First-principles data

Q: What does r2SCAN meta-GGA give for Pt_{Ag} in chalcopyrite AgAlTe₂ (1 of 8 replaced)?
A: The lattice constant a is 6.405 Å, the lattice constant c is 11.87 Å, the mean distance from the doped site to its 4 nearest neighbours is 2.663 Å and the change in volume per atom is -1.087 %.

Q: What does MACE-MPA-0 (machine-learned potential) give for Nb6Ta3Mo2Ti in Immm?
A: The bulk modulus is 184 GPa.

Q: What does r2SCAN meta-GGA give for Si_{Ga} in PdGaO₂ in P6₃/mmc, hexagonal (with 12.5% silicon)?
A: The density of states within about 0.4 eV of the Fermi level is 0.206 states/eV per atom.

Task: estimate the PET-OMat-S (machine-learned potential) result for Fe13Co2Ir in P4/mmm.
Answer: energy of formation 0.0 eV per atom

Task: estimate the TASK result for Rb₂TaCl₆(111) surface in Fm-3m, cubic (t_film = 23.0 Å).
Answer: calculated band gap 0.0 eV

Q: What does GGA-PBEsol give for the (110) surface of ScZrRuCo in F-43m (4.5 Å film)?
A: The density of states within about 0.2 eV of the Fermi level is 0.789 states/eV per atom.

Q: What does optB88-vdW give for Hg_{Cd} (site 5 of 6) in Cd₂SSe in Pmm2, orthorhombic (1 of 16 replaced) (remark: doubtful: it includes the strain energy of another functional's geometry)?
A: The substitution energy is 1.1 eV.

Task: estimate the GGA-PBEsol result for Ca₆YSe₈ in Fm-3m, cubic.
Answer: density of states within about 0.4 eV of the Fermi level 0.378 states/eV per atom

Q: What does GGA-PBEsol give for CuInSe2 in I-42m?
A: The energy of formation is -0.3 eV per atom.
Experiment gives CuInSe2 (I-42d) a formation enthalpy of -200 kJ/mol.

Task: estimate the GGA-PBEsol result for Y₄Ir₂Pd(10-11) surface in R-3m, rhombohedral (t_film = 4.1 Å).
Answer: surface energy 1.3 J/m²

Q: What does GGA-PBEsol give for BaSrCd₂Sb₂Br₂ in P2/m, monoclinic?
A: The energy of mixing from SrCdSbBr and BaCdSbBr in the R-3m structure is 0.138 meV/atom.

Task: estimate the GGA-PBEsol result for a neutral H interstitial in Nb3Pd in Pm-3n (32-atom cell, Nb-rich).
Answer: defect formation energy -0.2 eV